DFT results

Crystal  Space group  Theory  Remark  Formation energy referenced to the Pnma phases of HfGe and HfSi [meV atom⁻¹]
ordered HfSi0.5Ge0.5  Pmn2_1  LDA  doubtful: it includes the strain energy of another functional's geometry  11.92